Simulation summary

With DFT (PBEsol), we obtain for the V_Sr⁰ defect in strontium chromium nickel phosphide (SrCrNiP2) in I-4m2, no. 119 (supercell size: 25 atoms) an electronic density of states near the Fermi level (within about 0.4 eV) of 0.551 states/eV per atom, a spin polarisation near the Fermi level of -14.86 %, a total spin magnetic moment of the cell of 4.954 μ_B and a maximum local spin moment of 1.082 μ_B.
Calculations on the Ag_Rh defect in Sc-Rh-Pt compound ScRh2Pt in P4/mmm, no. 123 (dopant: Ag, 25%) with hybrid DFT (HSE06) yield an electronic density of states near the Fermi level (within about 0.4 eV) of 0.530 states/eV per atom.
With hybrid DFT (HSE06), we obtain for ordered Mg3In0.5Al0.5 in P4/mmm, no. 123 an electronic density of states near the Fermi level (within about 0.4 eV) of 0.374 states/eV per atom.
Calculations on tantalum silicide (Ta3Si) in P1, no. 1 with hybrid DFT (HSE06) yield an electronic density of states near the Fermi level (within about 0.4 eV) of 0.472 states/eV per atom.
With r²SCAN+rVV10, we obtain for a neutral Ge-on-C antisite in Ge3Si2C in P3m1 (54-atom cell) an electronic density of states near the Fermi level (within about 0.4 eV) of 0.094 states/eV per atom.
Calculations on the Pd_Al defect (next to 8 Al and 4 Ti) in Ti-Al compound TiAl2 in I4_1/amd, no. 141 (dopant: Pd, 12.5%) with optB88-vdW yield an electronic density of states near the Fermi level (within about 0.4 eV) of 0.569 states/eV per atom.
With r²SCAN+D3(BJ), we obtain for the H_i⁰ defect in tungsten titanium molybdenum sulfide (W2TiMoS8) in P3m1, no. 156 (supercell size: 48 atoms) an electronic density of states near the Fermi level (within about 0.4 eV) of 0.141 states/eV per atom.
Calculations on the Ni-Ag-Cu-Sn compound NiAg5Cu6Sn4 in Pm, no. 6 with hybrid DFT (HSE06) yield an electronic density of states near the Fermi level (within about 0.4 eV) of 0.242 states/eV per atom.
With HSE12, we obtain for the Al_Pt defect in skutterudite BaPt4Ge12 (1 in every 8 substituted) an electronic density of states near the Fermi level (within about 0.4 eV) of 0.373 states/eV per atom.
With AM05, we obtain for the Fe-Al compound FeAl5 in P2_1/m, no. 11 an electronic density of states near the Fermi level (within about 0.4 eV) of 0.376 states/eV per atom.
Calculations on the Mg_Zn defect (4-fold site) in La-Zn-In compound LaZn3In in C2/m, no. 12 (1 in every 18 substituted) with DFT (r2SCAN) yield an electronic density of states near the Fermi level (within about 0.4 eV) of 0.431 states/eV per atom.
With r²SCAN+SOC, we obtain for calcium copper arsenide (CaCu8As4) in I4/m, no. 87 an electronic density of states near the Fermi level (within about 0.4 eV) of 0.297 states/eV per atom.